Simulation summary

## VFeP in F-43m, #216
PET-OMat-S (machine-learned potential) results
longitudinal speed of sound in a polycrystal: 7.798 km/s
transverse speed of sound in a polycrystal: 4.483 km/s
elastic Debye temperature: 636.6 K